Simulation summary

| Formula | Symmetry | Method | Largest spin moment within a sphere [μB] |
|---|---|---|---|
| hexagonal CmHBr2 | P63/mmc | r2SCAN+rVV10 | 6.30 |
| monoclinic Li(O2)4 | P2/m | r2SCAN+rVV10 | 0.52 |